Calculated properties

r2SCAN gives Al4NiCaAs2 (R-3m) (spin-orbit: if heavy) a phonon-limited resistivity at 300 K along the best direction in r2SCAN, with any correction for spin-orbit coupling of 20.46 μΩ cm, a ratio of the highest to the lowest resistivity by direction in r2SCAN, with any correction for spin-orbit coupling of 58.89, a phonon-limited resistivity at 77 K by Ziman's formula in r2SCAN, with any correction for spin-orbit coupling of 3.38 μΩ cm, a rise of the phonon-limited resistivity with temperature at 300 K in r2SCAN, with any correction for spin-orbit coupling of 0.399 % per K, a Drude lifetime of the electrons at 300 K in r2SCAN, with any correction for spin-orbit coupling of 21.6 fs and a plasma energy in r2SCAN, with any correction for spin-orbit coupling of 2.73 eV.
r2SCAN predicts that ZnAg3Pd4 (P4/mmm) (spin-orbit: if heavy) has a resistivity at 300 K of a square wire 8 nm wide in r2SCAN, with any correction for spin-orbit coupling of 15.5 μΩ cm.
r²SCAN+rVV10 gives Ta4As3 (C2/m) a density of 11.64 g/cm³, an energy above competing phases of 72 meV/atom, a cohesive energy of 6.60 eV/atom and a states at Fermi level of 0.38 per eV per atom.
r²SCAN+rVV10 gives NbSi2AsP3 (R3m) a bulk modulus of 50 GPa.
PBEsol predicts that Al3Tb5 (P6_3/mcm) has an energy of formation of -0.2 eV/atom.
phonons alone in r²SCAN, at 300 K predicts that ZnBe2Ni3 (P4/mmm) (spin-orbit: if heavy) has a phonon-limited resistivity at 300 K in r2SCAN, with any correction for spin-orbit coupling of 4.24 μΩ cm and a mean free path of electrons at 300 K in r2SCAN, with any correction for spin-orbit coupling of 25.4 nm.
r2SCAN predicts that high-pressure orthorhombic WO2 has a net moment of 0.0 μB/atom.
r²SCAN+U gives MnFe2O5 (C2/c) an energy of formation of -1.7 eV/atom.
HSE06 predicts that NaPbMgInSe4 (Imma) has a theoretical band gap of 0.3 eV.
r²SCAN, with independent particles predicts that Hf4Ni4Ga2SbAs (Pm) has a film's extinction coefficient k at 365 nm of 2.27 and a film's refractive index n at 365 nm of 2.72.
r²SCAN+rVV10 predicts that the (100) surface of Cd2SbAs (Pca21) has a surface energy of 0.6 J/m2.
r2SCAN gives Sn3Ru12MgSc8 (I4/mmm) a density of 8.39 g/cm³, an energy above competing phases of 24 meV/atom, a cohesive energy of 5.47 eV/atom and a states at Fermi level of 0.74 per eV per atom.
r2SCAN gives the (1 0 0) OsRu3Si4 surface (Im-3m) a work function of 4.7 eV.
PBEsol predicts that Re3W6Ti (P4/mmm) (wavelength: 633, thickness: 10) has a least plasma energy over polarisations of 3.52 eV, a ratio of the second-greatest to the greatest of the three principal plasma energies of 1, a reflectance at 633 nm of 54 %, a plasmonic quality −ε1/ε2 at 633 nm of 0.00, a lightness L* of 78 and a redness a* of 3.
r2SCAN predicts that MgZn2-type Re2Dy has a density of 16.04 g/cm³, an energy above competing phases of -197 meV/atom and a states at Fermi level of 0.72 per eV per atom.
r2SCAN gives the (0001) surface of ZrW2N4 (P-3m1) a work function of 7.0 eV.
r2SCAN predicts that the (2 1 1) Ga4GeAs3 surface (P-43m) has a surface energy of 0.8 J/m2.
rev-vdW-DF2 gives AlBaSi (P4/nmm) an energy of formation of -0.4 eV/atom.
r²SCAN+U gives V5MnO12 (Pm) a shear modulus of 122 GPa and a Young's modulus of 314 GPa.
r²SCAN+rVV10 predicts that MoWTe2S2 (Pmn2_1) has a free path beyond which half of the heat is carried at 300 K by the Boltzmann equation in r2SCAN of 74.4 nm and a share of the heat-carrying phonons' scattering that is by four-phonon collisions at 300 K by the Boltzmann equation in r2SCAN of 3.0 %.
HSE06 gives BeGeP2 (Pna2_1) a theoretical band gap of 1.5 eV.
r2SCAN gives TiTa5C6 (C2/m) a volume of 11 Å³/atom.
r2SCAN predicts that MgSb2Se2S2 (Pnma) has an energy of formation of -0.7 eV/atom.
r²SCAN+U predicts that Cu2ZrO4 (I41/a) has a density of 6.57 g/cm³ and an energy above competing phases of 34 meV/atom.
r2SCAN gives Ga6Sr (P4/mmm) an energy of formation of -0.1 eV/atom.
HSE06 gives Y2O3 (R-3) a net moment of 0.0 μB/atom.
r²SCAN, at 300 K with vibrations predicts that GaBeBO4 (R3) has a volume at 300 K with vibrations by r2SCAN of 9.01 Å³ per atom.
r2SCAN predicts that Au3Ac3As4 (I-43d) has a mean linear thermal expansion at 300 K in the full quasi-harmonic approximation by r2SCAN of 19.4 10⁻⁶/K and a share of the positive part of the expansion at 300 K that modes with a negative Grüneisen parameter cancel, by r2SCAN of 0.00 %.
derived from AMSET without the carriers' screening of phonons (r²SCAN's bands fitted to HSE06's, with spin-orbit coupling), and from the phonons' Boltzmann equation (r²SCAN) gives spinel In5AgS8 (temperature: 300) a peak figure of merit with holes at 600 K for the lattice scaled from 300 K of 0.49.
HSE06 predicts that Al4MgSiP6 (C222) (temperature: 300) has a lattice thermal conductivity in its best direction at 300 K by the Boltzmann equation in HSE06 of 51.74 W/(m K), a mean lattice thermal conductivity with one isotope of each element at 300 K by the Boltzmann equation in HSE06 of 49.33 W/(m K), a share of the heat-carrying phonons' scattering that is by four-phonon collisions at 300 K by the Boltzmann equation in HSE06 of 7.0 %, a free path beyond which half of the heat is carried at 300 K by the Boltzmann equation in HSE06 of 299.8 nm, a lattice thermal conductivity along a at 300 K by the Boltzmann equation in HSE06 of 42.56 W/(m K) and a lattice thermal conductivity along b at 300 K by the Boltzmann equation in HSE06 of 51.71 W/(m K).
r²SCAN+rVV10 predicts that the (1 1 1) TaLi3Te4 surface (P-43m) (remark: may be polar) has a surface energy of 0.4 J/m2.
r2SCAN predicts that Ag5Zr2B2 (P-3m1) has a net moment of 0.0 μB/atom.